First-principles data

We ran DFT-r2SCAN on P→Al substitution (P in place of Al) at the Σ3 (111)[1-10] symmetric tilt GB in CsCl-structure NiAl (substitutional at the most open Al site, one solute per 0.57 nm²) (remark: not checked against measurements) and found that its segregation energy from a substitutional site in bulk NiAl (negative if bound) is 0.25 eV.